First-principles data

At the HSEsol level, the (11-20) surface of KTlI2 in R-3m (12.3 Å film) shows a calculated smallest direct gap of 3.486 eV.

At the HSE06 level, K6AsBi in P-6m2 shows a calculated smallest direct gap of 0.564 eV.

At the vdW-DF-cx level, the NaBGeO4(100) surface in I-4, no. 82 (9.6 Å thick) shows a calculated smallest direct gap of 2.062 eV.

At the HSE06 level, the AgCuF6(10-10) surface in R-3, no. 148 (4.5 Å thick) shows a calculated smallest direct gap of 2.287 eV and a largest spin moment on one atom of 0.035 μB.

At the MGGAC level, a sheet of AsSeCl in P2_1/m, no. 11 (2-layer slab) shows a calculated smallest direct gap of 1.516 eV.

According to r²SCAN, the (100) surface of In2PAs in Pmn21 (4.2 Å film) has a calculated smallest direct gap of 2.049 eV.

According to HISS, the NaBC(11-20) surface in P6_3/mmc, no. 194 (5.6 Å thick) has a calculated smallest direct gap of 1.902 eV.

According to HSE06, the SrSnS2(100) surface in Pmn2_1, no. 31 (10.4 Å thick) has a calculated smallest direct gap of 1.220 eV.